With GGA-PBEsol, we obtain for AgPt4CoRu2 (P4/mmm, #123) a net spin moment of 0.50 Bohr magnetons per atom. Calculations on beta-oxygen (O) (pressure: 1.5 GPa) with rev-vdW-DF2 yield a highest spin moment of any atom of 0.813 μ_B. With r²SCAN, we obtain for Ti3Zr3N (P1, #1) (pressure: 1.5 GPa) a V/N of 17.9 Å3/atom. With PET-MAD-S 1.6 (machine-learned potential), we obtain for CuPS3 (C2/m) (C2/m order with 43% unlike pairs) a highest phonon frequency at q = 0 for the cell used in the calculation of 560.6 1/cm and a total energy with respect to the C2/m configuration with 57% unlike-atom pairs of 195.8 meV/atom. With HSE, we obtain for Mg2SnZn2Te5 (I-4m2) a crystallographic density Dx of 4.587 g/cc, an avg. NN distance rNN of 2.760 angstrom, a unit cell dimension a of 4.497 angstrom, a unit-cell parameter c of 33.51 angstrom and an average distance from the Sn site to its 4 nearest neighbors of 3.097 angstrom. With GW (G0W0@HSE06), we obtain for lead(II) zirconate (Amm2, #38) ([100]–[010] shear strain: +1.5%) a calculated minimum direct energy gap of 4.297 eV. With HSE06+D3, we obtain for C18H22As2O4 (P-1, #2) a crystallographic density Dx of 1.595 g/cc, an avg. NN distance rNN of 1.136 angstrom, a unit cell dimension a of 6.776 angstrom, a b-axis length of 7.718 angstrom, a unit-cell parameter c of 9.961 angstrom and an average distance from the As site to its 2 nearest neighbors of 1.836 angstrom. Calculations on Sc5Co4Ga (P4/mmm) (+2.4% uniaxial strain along [100]) with GGA-PBEsol yield a unit-cell parameter c of 15.69 angstrom, a crystallographic density Dx of 5.719 g/cc, an avg. NN distance rNN of 2.688 angstrom, a shortest bond length from Sc to its first coordination sphere of 2.652 angstrom, a first-shell Sc bond distance (max.) of 3.183 angstrom and a ⟨ε⊥⟩ of -0.800 %. Calculations on Ni5CuAl4 (P4/mmm) with MACE-MPA-0 (machine-learned potential) (remark: without LO-TO splitting) yield a highest phonon wavenumber at q = 0 (without LO–TO splitting) of 339 1/cm. With HSE, we obtain for Ni9Ir2Cr (P4/mmm, #123) (fixed CrFe2Ni9 cell) a net spin moment of 1.19 Bohr magnetons per atom. With r2SCAN+rVV10, we obtain for Ge3Si2C3 (P-6m2, #187) a V/N of 18.0 Å3/atom. With r²SCAN, we obtain for IrFeCaGe2 (C2, #5) a V/N of 17.6 Å3/atom. With BLYP, we obtain for ordered BaMo0.5W0.5O3 (Fm-3m, #225) a net spin moment of 0.14 Bohr magnetons per atom. With r2SCAN+D3(BJ), we obtain for W3Se3S2Te (Cm, #8) a calculated minimum direct energy gap of 1.233 eV. With MACE-MPA-0 (machine-learned potential), we obtain for CdTl2GeS4 (I-42m, #121) a V/N of 26.3 Å3/atom. Calculations on Ni2PtRu6 (P-3m1, #164) (fixed Fe6PtNi2 cell) with GGA-PBEsol yield an avg. NN distance rNN of 2.507 angstrom and an average distance from the Ru site to its 12 nearest neighbors of 2.552 angstrom. Calculations on InK4BrCl4 (Cm, #8) ((001) in-plane biaxial strain of +1.2%) with GGA-PBEsol yield a V/N of 31.7 Å3/atom. Calculations on a sheet of GeBiGaTe4 with GGA-PBEsol (remark: doubtful) yield a workfunction of 4.67 eV. With vdW-DF-C09, we obtain for CdBa2O3 (I4/mmm, #139) a K0 of 76 GPa. Calculations on GdYSb2 (R-3m) with GGA-PBEsol yield a net spin moment of 1.74 Bohr magnetons per atom. With GGA-PBEsol, we obtain for ordered HfGe0.5Si0.5O4 (I-4, #82) ((001) in-plane biaxial strain of +0.5%) a V/N of 10.0 Å3/atom. Calculations on TbNiC2 (Amm2) with GGA-PBEsol yield a calculated energy gap of 0.00 eV. Calculations on In4NAs2Sb (R3m, #160) (-2% uniaxial strain parallel to [0001]) with PET-OMat-S (machine-learned potential) yield a V/N of 27.4 Å3/atom. With LDA, we obtain for PtCo3 (P-6m2, #187) a formation energy from the elements of 0.05 eV atom⁻¹. With RPA@r2SCAN, we obtain for PtN2O2 (R-3m, #166) a formation energy from the elements of -0.29 eV atom⁻¹. With MS0, we obtain for radium oxide (P6_3/mmc, #194) a median optical transition energy E_med of 7.925 eV. With r²SCAN, we obtain for HfZrW2C2N2 (C2/m) (on the lattice of HfZrTi2C2N2) an avg. NN distance rNN of 2.130 angstrom and an average distance from the W site to its 6 nearest neighbors of 2.191 angstrom. Calculations on Fe2Al3Sn (Fd-3m) with r²SCAN yield a V/N of 14.7 Å3/atom. With r²SCAN, we obtain for GaMn5 (Cmmm, #65) (remark: doubtful) a net spin moment of 0.39 Bohr magnetons per atom. Calculations on CuLaO3 (Ama2, #40) with GGA-PBEsol yield a me* of 2.75 mₑ. Calculations on Ga2STe2 (Imm2) (+1.5% biaxial strain in the (100) plane, other dimensions held) with TASK yield a mh* (harmonic average over directions) of 0.553 mₑ. With CAM-B3LYP, we obtain for MgCd3S4 (I-42m) a calculated energy gap of 5.29 eV.